Calculated properties

With PBE, we obtain for LiMgFe4P4 (Cmmm) a mass density of 4.88 g/cm3, a signed distance to the hull of all other phases (positive above) of 19 meV atom⁻¹, a cohesion energy of 4.29 eV per atom and a DOS at the Fermi level of 0.76 per eV per atom.
With r2SCAN, we obtain for K2Al2Si3O10 (Fdd2) a mass density of 2.50 g/cm3, a signed distance to the hull of all other phases (positive above) of 23 meV atom⁻¹ and a cohesion energy of 6.03 eV per atom.
With r2SCAN+rVV10, we obtain for Cs3GaI4 (R3m) (spin-unpolarized) a mass density of 4.47 g/cm3 and a cohesion energy of 2.77 eV per atom.
With r2SCAN+U, we obtain for TlBiMoO6 (Cm) a mass density of 7.43 g/cm3 and a signed distance to the hull of all other phases (positive above) of 55 meV atom⁻¹.
Calculations on SmNi4Sb (Cmmm) with r2SCAN yield a mass density of 9.21 g/cm3, a signed distance to the hull of all other phases (positive above) of 97 meV atom⁻¹ and a DOS at the Fermi level of 0.73 per eV per atom.
With r2SCAN, we obtain for W2As3 (C2/m) a mass density of 11.26 g/cm3, a signed distance to the hull of all other phases (positive above) of -40 meV atom⁻¹, a cohesion energy of 5.01 eV per atom and a DOS at the Fermi level of 0.33 per eV per atom.
In experiments on BaAu2SnS4 (orthorhombic, C2221), the density is 6.34 g/cm³ (calculated from lattice parameters). Calculations on BaAu2SnS4 (I222) with r2SCAN+rVV10 yield a mass density of 6.23 g/cm3, a signed distance to the hull of all other phases (positive above) of 24 meV atom⁻¹ and a cohesion energy of 4.07 eV per atom.
Experimentally, TiTe2 (P-3m1) has a density of 6.28 g/cm³. Calculations on 1T-TiTe2 with r2SCAN+D4 yield a mass density of 6.06 g/cm3, a signed distance to the hull of all other phases (positive above) of -35 meV atom⁻¹ and a DOS at the Fermi level of 0.41 per eV per atom.
With r2SCAN+rVV10, we obtain for Ag2BeBr4 (Fd-3m) a mass density of 5.41 g/cm3, a signed distance to the hull of all other phases (positive above) of 51 meV atom⁻¹ and a cohesion energy of 2.99 eV per atom.
Calculations on CsTa2CP2 (P4/mmm) with PBE yield a mass density of 6.84 g/cm3, a signed distance to the hull of all other phases (positive above) of 335 meV atom⁻¹, a cohesion energy of 5.63 eV per atom and a DOS at the Fermi level of 0.84 per eV per atom.
With r2SCAN, we obtain for ZrPdAg (I4mm) a mass density of 9.40 g/cm3, a signed distance to the hull of all other phases (positive above) of -8 meV atom⁻¹, a cohesion energy of 4.68 eV per atom and a DOS at the Fermi level of 0.43 per eV per atom.
In experiments on CaSn(BO3)2 (R-3), the density is 4.2 g/cm³ (nordenskiöldine). With r2SCAN, we obtain for dolomite-type CaSn(BO3)2 a mass density of 4.17 g/cm3, a signed distance to the hull of all other phases (positive above) of -16 meV atom⁻¹ and a cohesion energy of 6.11 eV per atom.
Calculations on TmNi2Ge2 (I4/mmm) with PBEsol yield a mass density of 9.37 g/cm3 and a DOS at the Fermi level of 0.63 per eV per atom.
Calculations on BaCu (Cmcm) with r2SCAN yield a mass density of 4.71 g/cm3, a signed distance to the hull of all other phases (positive above) of 52 meV atom⁻¹, a cohesion energy of 2.95 eV per atom and a DOS at the Fermi level of 0.69 per eV per atom.
With r2SCAN, we obtain for ZrPtGa (Pnma) a mass density of 11.20 g/cm3, a signed distance to the hull of all other phases (positive above) of 42 meV atom⁻¹, a cohesion energy of 5.78 eV per atom and a DOS at the Fermi level of 0.52 per eV per atom.
Calculations on TaNbMo (Fmm2) with r2SCAN yield a mass density of 11.94 g/cm3, a cohesion energy of 6.74 eV per atom and a DOS at the Fermi level of 0.86 per eV per atom.
Calculations on RhTe (R-3m) with r2SCAN yield a mass density of 8.56 g/cm3, a cohesion energy of 4.02 eV per atom and a DOS at the Fermi level of 0.66 per eV per atom.
Calculations on CsNa2PO4 (Cmcm) with r2SCAN yield a mass density of 3.49 g/cm3 and a cohesion energy of 4.52 eV per atom.
With r2SCAN+rVV10, we obtain for KCd4P3 (P4/mmm) a mass density of 4.96 g/cm3 and a cohesion energy of 2.35 eV per atom.
Calculations on AcBi2O4I (P4/mmm) with r2SCAN+D4 yield a mass density of 8.66 g/cm3.
As measured, SnSe (Pnma) has a cohesive energy of 619 kJ/mol (heats of formation). As measured, SnSe (orthorhombic, Pnma) has a density of 6.179 g/cm³ (300 K). Calculations on beta-SnSe with r2SCAN+rVV10 yield a mass density of 6.21 g/cm3 and a cohesion energy of 3.54 eV per atom.
Calculations on NaLa8H8S6 (R-3m) with r2SCAN yield a mass density of 4.92 g/cm3, a cohesion energy of 4.56 eV per atom and a DOS at the Fermi level of 0.101 per eV per atom.
Measurements on Co2TiSn (Fm-3m) find a density of 8.49 g/cm³ (AlCu2Mn type, X-ray density). Calculations on Heusler Co2TiSn (Fm-3m) with r2SCAN yield a mass density of 8.50 g/cm3, a signed distance to the hull of all other phases (positive above) of -68 meV atom⁻¹, a cohesion energy of 4.72 eV per atom and a DOS at the Fermi level of 0.21 per eV per atom.
With r2SCAN+rVV10, we obtain for LaPd2Pb (Pmma) a mass density of 10.21 g/cm3, a signed distance to the hull of all other phases (positive above) of 13 meV atom⁻¹, a cohesion energy of 4.82 eV per atom and a DOS at the Fermi level of 0.52 per eV per atom.
Experimentally, CsHg (KHg type, triclinic, P-1) has a density of 5.91 g/cm³. With r2SCAN+rVV10, we obtain for CsHg (R-3m) a mass density of 5.05 g/cm3, a cohesion energy of 0.99 eV per atom and a DOS at the Fermi level of 0.586 per eV per atom.
With r2SCAN+rVV10, we obtain for PbSi2O6 (P4_2/mnm) a mass density of 6.95 g/cm3, a signed distance to the hull of all other phases (positive above) of 243 meV atom⁻¹ and a cohesion energy of 5.45 eV per atom.
Calculations on TlLaTe2 (R-3m) with r2SCAN+rVV10 yield a mass density of 6.63 g/cm3, a signed distance to the hull of all other phases (positive above) of -5 meV atom⁻¹ and a cohesion energy of 4.20 eV per atom.
With r2SCAN, we obtain for ScW2 (Fd-3m) a mass density of 12.42 g/cm3, a signed distance to the hull of all other phases (positive above) of 86 meV atom⁻¹, a cohesion energy of 6.57 eV per atom and a DOS at the Fermi level of 1.03 per eV per atom.
Calculations on Cs2Zr11NbTe8 (P4mm) with r2SCAN yield a mass density of 5.88 g/cm3, a signed distance to the hull of all other phases (positive above) of 25 meV atom⁻¹, a cohesion energy of 4.87 eV per atom and a DOS at the Fermi level of 0.43 per eV per atom.
Calculations on Sn2Nb3S6 (P-62m) with r2SCAN yield a mass density of 5.06 g/cm3, a signed distance to the hull of all other phases (positive above) of 5 meV atom⁻¹, a cohesion energy of 5.03 eV per atom and a DOS at the Fermi level of 0.29 per eV per atom.
With r2SCAN, we obtain for YBi(PO4)2 (I-4m2) a mass density of 5.39 g/cm3, a signed distance to the hull of all other phases (positive above) of 22 meV atom⁻¹ and a cohesion energy of 5.66 eV per atom.
With PBE, we obtain for CsCaPd4As4 (P4/mmm) a mass density of 6.45 g/cm3, a cohesion energy of 3.51 eV per atom and a DOS at the Fermi level of 0.57 per eV per atom.